Calculated properties

Formula  Symmetry  System  Functional  Work function [eV]
Al7Cu2Fe(001) slab  P4/mnc, #128  terminated by 4 Al, with Al beneath  r2SCAN  4.03
Pd5La(10-11) slab  P6/mmm, #191  terminated by a half-occupied layer of Pd, with Pd and Pd beneath  r2SCAN  4.44
Ni2LaAsN(010) slab  Cmcm, #63  terminated by 2 Ni, with As beneath  r2SCAN  4.81
tau1-Al3Fe3Si2(010) slab  -  terminated by 2 Al, with Fe beneath  r2SCAN  4.29
Ir3MgSi7(11-23) slab  R-3c, #167  Mg-terminated, with Si beneath  r2SCAN  4.38
MgIn2Sn  P4mm  (101) surface, ending in In over Mg  r2SCAN  3.94
Fe3Co4Ge  P4/mmm  (101) surface, ending in half a plane of Co over 2 Fe  r2SCAN  3.97
MnFe2AuN  P4/mmm  (100) surface, ending in MnFeN over FeAu  r2SCAN  4.00